DFT results

PET-OMat-S (machine-learned potential) gives trigonal SnGe3C2 (P3m1, #156) a shear modulus (VRH average) of 52.64 GPa, a Young's modulus (Voigt–Reuss–Hill average) of 131.6 GPa, an elastic stiffness c11 of 151.7 GPa, an elastic stiffness c12 of 52.58 GPa, an elastic stiffness c13 of 46.80 GPa and an elastic stiffness c33 of 198.7 GPa.

rVV10 predicts that triclinic C4H15B11Br6Pb (P-1, #2) has a shear modulus (VRH average) of 5.87 GPa, a Young's modulus (Voigt–Reuss–Hill average) of 15.27 GPa and an isotropic Poisson ratio (VRH) of 0.301.

SevenNet-0 (machine-learned potential) predicts that W2CoPd4Cu (P4/mmm) has a shear modulus (VRH average) of 66.63 GPa, a Young's modulus (Voigt–Reuss–Hill average) of 182.0 GPa, an elastic stiffness c11 of 271.9 GPa, an elastic stiffness c12 of 231.7 GPa, an elastic stiffness c13 of 167.3 GPa and an elastic stiffness c33 of 352.3 GPa.

MACE-MPA-0 (machine-learned potential) predicts that monoclinic TaZnCd2In3 intermetallic (C2/m, #12) has a shear modulus (VRH average) of 39.38 GPa, a Young's modulus (Voigt–Reuss–Hill average) of 101.0 GPa, an isotropic Poisson ratio (VRH) of 0.283, a polycrystalline longitudinal sound velocity of 3.864 km s⁻¹, a transverse elastic wave velocity in the polycrystal of 2.125 km s⁻¹ and an elastic-constant Debye temperature T_D of 251.0 K.

PET-OMat-S (machine-learned potential) predicts that tetragonal CoNi2Zn intermetallic (P4/mmm, #123) has a shear modulus (VRH average) of 76.91 GPa, a Young's modulus (Voigt–Reuss–Hill average) of 201.0 GPa, an elastic stiffness c11 of 290.1 GPa, an elastic stiffness c12 of 80.38 GPa, an elastic stiffness c13 of 148.7 GPa and an elastic stiffness c33 of 225.1 GPa.

MACE-MPA-0 (machine-learned potential) predicts that cubic Pb6SiSe8 (F-43m, #216) has a shear modulus (VRH average) of 6.76 GPa, a Young's modulus (Voigt–Reuss–Hill average) of 17.04 GPa, an elastic stiffness c11 of 18.45 GPa, an elastic stiffness c12 of 8.56 GPa, an elastic stiffness c44 of 8.33 GPa and an isotropic Poisson ratio (VRH) of 0.261.

GGA-PBEsol predicts that orthorhombic In6P4SbAs (C222, #21) has a shear modulus (VRH average) of 27.83 GPa, a Young's modulus (Voigt–Reuss–Hill average) of 72.19 GPa, an isotropic Poisson ratio (VRH) of 0.297, an empirically estimated Vickers hardness of 4.203 GPa, a polycrystalline longitudinal sound velocity of 4.333 km s⁻¹ and a transverse elastic wave velocity in the polycrystal of 2.329 km s⁻¹.

PET-OMAD-S (machine-learned potential) predicts that Mo2In2C (P63/mmc) has a shear modulus (VRH average) of 46.63 GPa, a Young's modulus (Voigt–Reuss–Hill average) of 124.8 GPa, an elastic stiffness c11 of 205.9 GPa, an elastic stiffness c12 of 92.71 GPa, an elastic stiffness c13 of 74.11 GPa and an elastic stiffness c33 of 270.7 GPa.

MACE-MPA-0 (machine-learned potential) gives rhombohedral InB6As3Sb4 (R3m, #160) a shear modulus (VRH average) of 20.52 GPa, a Young's modulus (Voigt–Reuss–Hill average) of 55.77 GPa, an elastic stiffness c11 of 147.4 GPa, an elastic stiffness c12 of 62.19 GPa, an elastic stiffness c13 of 31.82 GPa and an elastic stiffness c33 of 82.83 GPa.

PET-MAD-S 1.6 (machine-learned potential) predicts that tetragonal RaAgSH (P4/nmm, #129) has a shear modulus (VRH average) of 17.13 GPa, a Young's modulus (Voigt–Reuss–Hill average) of 45.46 GPa, an elastic stiffness c11 of 79.56 GPa, an elastic stiffness c12 of 26.17 GPa, an elastic stiffness c13 of 31.98 GPa and an elastic stiffness c33 of 57.70 GPa.

PET-MAD-S 1.6 (machine-learned potential) predicts that Ag2SnSSe2 (Cmc21) has a shear modulus (VRH average) of 9.06 GPa, a Young's modulus (Voigt–Reuss–Hill average) of 25.30 GPa, an isotropic Poisson ratio (VRH) of 0.396, a polycrystalline longitudinal sound velocity of 3.102 km s⁻¹, a transverse elastic wave velocity in the polycrystal of 1.287 km s⁻¹ and an elastic-constant Debye temperature T_D of 145.3 K.

PET-MAD-S 1.6 (machine-learned potential) gives rhombohedral titanium bismuth arsenide (Ti2BiAs) (R-3m, #166) (in the Zr2BiAs lattice) a shear modulus (VRH average) of 20.19 GPa, a Young's modulus (Voigt–Reuss–Hill average) of 53.48 GPa, an elastic stiffness c11 of 83.79 GPa, an elastic stiffness c12 of 36.04 GPa, an elastic stiffness c13 of 32.39 GPa and an elastic stiffness c33 of 87.75 GPa.

MACE-MPA-0 (machine-learned potential) gives tetragonal Co4Cu5 intermetallic (I4/mmm, #139) a shear modulus (VRH average) of 66.84 GPa, a Young's modulus (Voigt–Reuss–Hill average) of 175.1 GPa, an elastic stiffness c11 of 263.5 GPa, an elastic stiffness c12 of 69.14 GPa, an elastic stiffness c13 of 127.9 GPa and an elastic stiffness c33 of 202.1 GPa.

PET-OMat-S (machine-learned potential) gives tetragonal PtPdIn4 intermetallic (P4/mmm, #123) a shear modulus (VRH average) of 25.95 GPa, a Young's modulus (Voigt–Reuss–Hill average) of 69.80 GPa, an elastic stiffness c11 of 112.6 GPa, an elastic stiffness c12 of 53.73 GPa, an elastic stiffness c13 of 58.77 GPa and an elastic stiffness c33 of 107.9 GPa.

PET-MAD-S 1.6 (machine-learned potential) gives Zn2Cd2S2TeSe (P4/mmm) a shear modulus (VRH average) of 33.13 GPa, a Young's modulus (Voigt–Reuss–Hill average) of 86.32 GPa, an elastic stiffness c11 of 109.8 GPa, an elastic stiffness c12 of 47.35 GPa, an elastic stiffness c13 of 51.03 GPa and an elastic stiffness c33 of 144.4 GPa.

MACE-MPA-0 (machine-learned potential) gives BaMg5Ni2 (Immm) a shear modulus (VRH average) of 20.71 GPa, a Young's modulus (Voigt–Reuss–Hill average) of 51.91 GPa, an isotropic Poisson ratio (VRH) of 0.253, a polycrystalline longitudinal sound velocity of 4.302 km s⁻¹, a transverse elastic wave velocity in the polycrystal of 2.473 km s⁻¹ and an elastic-constant Debye temperature T_D of 287.3 K.

PET-OMat-S (machine-learned potential) gives orthorhombic In2B2As3Bi (Fmm2, #42) a shear modulus (VRH average) of 12.03 GPa, a Young's modulus (Voigt–Reuss–Hill average) of 33.81 GPa, an isotropic Poisson ratio (VRH) of 0.405, a polycrystalline longitudinal sound velocity of 3.476 km s⁻¹, a transverse elastic wave velocity in the polycrystal of 1.389 km s⁻¹ and an elastic-constant Debye temperature T_D of 165.2 K.

SevenNet-0 (machine-learned potential) predicts that rhombohedral lithium neodymium selenide (LiNdSe2) (R-3m, #166) has a shear modulus (VRH average) of 14.04 GPa, a Young's modulus (Voigt–Reuss–Hill average) of 37.62 GPa, an elastic stiffness c11 of 68.17 GPa, an elastic stiffness c12 of 32.00 GPa, an elastic stiffness c13 of 24.87 GPa and an elastic stiffness c33 of 55.85 GPa.

PET-OMat-S (machine-learned potential) gives HgSiSe (P21/m) (remark: doubtful: it relaxed to a cell whose proportions differ from the given one's by over 8%) a shear modulus (VRH average) of 7.85 GPa, a Young's modulus (Voigt–Reuss–Hill average) of 19.59 GPa, an isotropic Poisson ratio (VRH) of 0.248, a polycrystalline longitudinal sound velocity of 1.884 km s⁻¹, a transverse elastic wave velocity in the polycrystal of 1.090 km s⁻¹ and an elastic-constant Debye temperature T_D of 121.9 K.

PET-OMat-S (machine-learned potential) predicts that CoPt (Pmma) (at 20 GPa) has a shear modulus (VRH average) of 125.1 GPa, a Young's modulus (Voigt–Reuss–Hill average) of 342.1 GPa, an isotropic Poisson ratio (VRH) of 0.368, a polycrystalline longitudinal sound velocity of 5.890 km s⁻¹, a transverse elastic wave velocity in the polycrystal of 2.694 km s⁻¹ and an elastic-constant Debye temperature T_D of 392.2 K. In the lab, CoPt (phase not stated) at ambient pressure shows a Young's modulus of 196.13 GPa (tempered after quenching, partly ordered).

EAM (force field) predicts that monoclinic Ta5Pd intermetallic (C2/m, #12) has a shear modulus (VRH average) of 61.28 GPa, a Young's modulus (Voigt–Reuss–Hill average) of 165.0 GPa, an isotropic Poisson ratio (VRH) of 0.346, a polycrystalline longitudinal sound velocity of 4.086 km s⁻¹, a transverse elastic wave velocity in the polycrystal of 1.980 km s⁻¹ and an elastic-constant Debye temperature T_D of 253.2 K.

MACE-MPA-0 (machine-learned potential) gives Zn3In2Se6 (R3) a shear modulus (VRH average) of 18.34 GPa, a Young's modulus (Voigt–Reuss–Hill average) of 47.55 GPa, an elastic stiffness c11 of 68.07 GPa, an elastic stiffness c12 of 30.95 GPa, an elastic stiffness c13 of 18.88 GPa and an elastic stiffness c33 of 77.49 GPa.

MACE-MPA-0+D3(BJ) (machine-learned potential) predicts that Bi2LaInO6 (R3) has a shear modulus (VRH average) of 16.73 GPa, a Young's modulus (Voigt–Reuss–Hill average) of 47.07 GPa, an elastic stiffness c11 of 131.0 GPa, an elastic stiffness c12 of 110.2 GPa, an elastic stiffness c13 of 56.53 GPa and an elastic stiffness c33 of 92.34 GPa.

PET-OMAD-S (machine-learned potential) gives BaNbSbO6 (P312) a shear modulus (VRH average) of 38.69 GPa, a Young's modulus (Voigt–Reuss–Hill average) of 101.1 GPa, an elastic stiffness c11 of 187.7 GPa, an elastic stiffness c12 of 100.2 GPa, an elastic stiffness c13 of 44.07 GPa and an elastic stiffness c33 of 100.1 GPa.

r2SCAN meta-GGA gives CrCu2ZnN (P4/mmm) (remark: doubtful) a shear modulus (VRH average) of 58.03 GPa, a Young's modulus (Voigt–Reuss–Hill average) of 152.7 GPa, an elastic stiffness c11 of 233.4 GPa, an elastic stiffness c12 of 85.51 GPa, an elastic stiffness c13 of 98.16 GPa and an elastic stiffness c33 of 212.7 GPa.

EAM (force field) gives Fe3Co3Cu4 (P3m1) a shear modulus (VRH average) of 43.08 GPa, a Young's modulus (Voigt–Reuss–Hill average) of 117.4 GPa, an elastic stiffness c11 of 209.8 GPa, an elastic stiffness c12 of 139.9 GPa, an elastic stiffness c13 of 80.01 GPa and an elastic stiffness c33 of 268.1 GPa.

SevenNet-l3i5 (machine-learned potential) predicts that Lu4Pd5In (P4/mmm) has a shear modulus (VRH average) of 20.45 GPa, a Young's modulus (Voigt–Reuss–Hill average) of 57.52 GPa, an elastic stiffness c11 of 128.4 GPa, an elastic stiffness c12 of 90.18 GPa, an elastic stiffness c13 of 87.36 GPa and an elastic stiffness c33 of 132.3 GPa.

PET-OMAD-S (machine-learned potential) gives orthorhombic In2AsP (Imm2, #44) a shear modulus (VRH average) of 31.01 GPa, a Young's modulus (Voigt–Reuss–Hill average) of 80.92 GPa, a maximum phonon frequency at Γ (simulation cell) of 244.0 cm-1, a relative energy E_rel (reference: P4/nmm ordering) of 2.227 meV per atom, an isotropic Poisson ratio (VRH) of 0.305 and a polycrystalline longitudinal sound velocity of 4.127 km s⁻¹.

vdW-DF predicts that monoclinic Sb (C2/m, #12) has a shear modulus (VRH average) of 12.92 GPa and a Young's modulus (Voigt–Reuss–Hill average) of 32.61 GPa. Experiment gives Sb (R-3m) a shear modulus of 19 GPa and a Young's modulus of 77.9 GPa (as-cast).

GGA-PBEsol predicts that triclinic lithium tin chloride (LiSnCl3) (P1, #1) has a shear modulus (VRH average) of 5.12 GPa, a Young's modulus (Voigt–Reuss–Hill average) of 13.62 GPa, an isotropic Poisson ratio (VRH) of 0.330, a polycrystalline longitudinal sound velocity of 2.679 km s⁻¹ and a transverse elastic wave velocity in the polycrystal of 1.350 km s⁻¹.

SevenNet-l3i5 (machine-learned potential) gives orthorhombic Ru2Rh3Ag3 intermetallic (Pmm2, #25) a shear modulus (VRH average) of 32.69 GPa, a Young's modulus (Voigt–Reuss–Hill average) of 91.86 GPa, an isotropic Poisson ratio (VRH) of 0.405, a polycrystalline longitudinal sound velocity of 4.270 km s⁻¹, a transverse elastic wave velocity in the polycrystal of 1.707 km s⁻¹ and an elastic-constant Debye temperature T_D of 231.2 K.

GGA-PBEsol predicts that cubic hafnium iridium rhodium arsenide (Hf4IrRh3As4) (P-43m, #215) has a shear modulus (VRH average) of 61.76 GPa, a Young's modulus (Voigt–Reuss–Hill average) of 165.4 GPa, an elastic stiffness c11 of 234.7 GPa, an elastic stiffness c12 of 139.8 GPa and an elastic stiffness c44 of 73.70 GPa.